| crystal | space group | case | method | remark | result | measured |
|---|---|---|---|---|---|---|
| Ga4Bi3Sb | I4mm | - | PBE | - | DOS near EF (about ±0.4 eV) 0.369 states/eV per atom; arithmetic mean of the Voigt and Reuss shear moduli 11.49 GPa; Hill-averaged Young's modulus 30.95 GPa; max. Γ phonon freq. (computed cell) 159.0 1/cm; mixing enthalpy with respect to P4/nmm GaBi and P4/nmm GaSb 2.426 meV atom⁻¹; Poisson's ratio (Hill) 0.347 | - |
| PbGe7 | Pmm2 | As substituting for Ge (site 4 of 5), 1 in 28 | r2SCAN | - | DOS near EF (about ±0.4 eV) 0.126 states/eV per atom | - |
| (100)-oriented AsIn₂N surface | Pmn2₁ | 5.8-Å-thick slab | PBEsol | doubtful: it includes the strain energy of another functional's geometry | surface energy 0.67 J/m² | - |
| MgZnO2 | P4/mmm | (110) surface, 12.7 Å film | PBEsol+D3(BJ) | - | electron affinity 2.83 eV | - |
| (112̄0)-oriented BGaNSb surface | P3m1 | 8.6-Å-thick slab | PBEsol | - | workfunction 4.34 eV | - |
| (100)-oriented HgIn₂ surface | I4/mmm | 6.8-Å-thick slab | PBEsol | - | average nearest-neighbour interatomic distance 3.044 angstrom; slab thickness between the outermost nuclei 5.537 angstrom; minimum interatomic distance 2.958 angstrom | - |
| titanium monosilicide | Cmmm | neutral Si-on-Ti antisite, Si-rich case, periodic cell with 32 atoms | RPBE | - | energy of formation 0.34 eV | - |
| (112̄0)-oriented AuCuSn₂ surface | P3̄m1 | 8.6-Å-thick slab | PBE | - | average nearest-neighbour interatomic distance 2.703 angstrom; slab thickness between the outermost nuclei 6.506 angstrom; minimum interatomic distance 2.668 angstrom | - |
| O₆RuSr₂Zr | I4/m | - | HSE06 | - | maximum local spin moment 1.173 μB | - |
| As₂Ba₃O₁₄TeZn₃ | P321 | - | PBE+D3 | - | calculated band gap 2.06 eV | - |
| HgZnO2 | P3m1 | N substituting for O (4-fold site), 1 in 18 | WC | doubtful: it includes the strain energy of another functional's geometry | substitutional energy 3.45 eV | - |
| ordered W₀.₅Mo₀.₅Si₂ | P2₁/m | - | PET-OMat-S (machine-learned potential) | - | arithmetic mean of the Voigt and Reuss shear moduli 160.3 GPa; Hill-averaged Young's modulus 382.9 GPa; Poisson's ratio (Hill) 0.194; polycrystalline P-wave velocity 7.282 km/s; aggregate shear-wave velocity VS 4.486 km/s; Debye temperature derived from elastic moduli 616.9 K | - |
| ordered BiSbS₁.₅TeSe₀.₅ | Cm | two-dimensional (2D) nanosheet, thickness of 2 layers | HSE06@PBE | doubtful | electron affinity 4.21 eV | - |
| hexagonal WSi2 | P6222 | (0001) surface, 11.0 Å film | WC | - | calculated band gap 0.00 eV | WSi2 (hexagonal, P6222): band gap = 0.4 eV (film, from temperature dependence of resistivity, resistivity versus temperature) |
| (001)-oriented stannic sulfide surface | Fd3̄m | 5.2-Å-thick slab | revTPSS | doubtful: it includes the strain energy of another functional's geometry | surface energy 0.33 J/m² | - |
| Cd2Zn2SeTe3 | Pmm2 | - | WC | - | V/N 29.9 Å3/atom | - |
| scandium orthoaluminate | C2/m | - | LDA | - | calculated direct gap Eg,dir 3.963 eV | - |
| Ni2GeSi | P21/m | (010) surface, 6.8 Å film | r2SCAN | - | workfunction 4.79 eV | - |
| InSbSe₂Te | - | two-dimensional (2D) nanosheet | PBEsol | - | calculated band gap 0.57 eV | - |
| (100)-oriented Au₂Ca₂Pb surface | P4/mbm | 7.8-Å-thick slab | LDA | - | workfunction 3.49 eV | - |
| (110)-oriented thortveitite-type magnesium diarsenate surface | - | 5.2-Å-thick slab | HSE06 | - | ionization energy 8.98 eV | - |
| (110)-oriented Ga₂MnTi surface | Pmmm | 4.4-Å-thick slab | PBEsol | - | DOS near EF (about ±0.2 eV) 0.972 states/eV per atom; electron spin polarization in an energy window around EF -32.12 %; maximum local spin moment 2.977 μB | - |
| Al₂GaP₃ | Cmc2₁ | - | PBEsol | - | calculated band gap 1.60 eV | - |
| WMoO6 | Pmc21 | - | LAK | - | calculated band gap 1.74 eV | - |